| Compound | Space group | Case | Method | Result |
|---|---|---|---|---|
| Sc2Rh | I4/mcm | - | r2SCAN meta-GGA | volume 20.0 Å³/atom |
| α-tungsten trioxide | P4/ncc, no. 130 | - | r2SCAN+D4 | net moment 0.00 μB/atom |
| rubidium platinum oxide Rb2PtO2 | Immm, no. 71 | without spin polarization | r2SCAN meta-GGA | energy of formation -1.15 eV/atom |
| YbCN3H3 | P63/m, no. 176 | - | GGA-PBE | density 4.56 g/cm³; energy above competing phases 68 meV/atom; cohesive energy 4.52 eV/atom; states at Fermi level 0.32 per eV per atom |
| barium osmium oxide Ba2OsO6 | P-3m1, no. 164 | - | GGA-PBE | net moment 0.00 μB/atom |
| copper zinc bromide Cu2ZnBr4 | I-42m, no. 121 | - | HSE06 hybrid DFT | volume 26.6 Å³/atom |
| Cs2AuVS4 | Fddd | - | r2SCAN+rVV10 | net moment 0.00 μB/atom |
| rubidium copper indium iodide Rb2CuInI6 | I4, no. 79 | - | r2SCAN+rVV10 | density 4.85 g/cm³; energy above competing phases 50 meV/atom; cohesive energy 2.64 eV/atom |